* TiO2 (P3221), +1.6% biaxial strain in the (0001) plane: PBE unit-cell parameter a 5.841 Å, cell parameter along the c axis 6.183 Å, density 2.178 g/cm³, mean nearest-neighbor separation 1.824 Å, d_min(Ti–first shell) 1.824 Å, longest Ti–X distance (X = first-shell neighbor) 1.824 Å; vs experiment: unstrained TiO2 (tetragonal): density = 4.26 g/cm³ (colourless tetragonal form)
* rutile SnO2 (P42/mnm), +1.5% equibiaxial strain in (110), other strain components zero: PBEsol (remark: without LO-TO splitting) ω_max(Γ) 701 cm^-1; vs experiment: unstrained SnO2 (rutile, P42/mnm): highest zone-centre phonon = 782 cm⁻¹ (single crystal, B2g)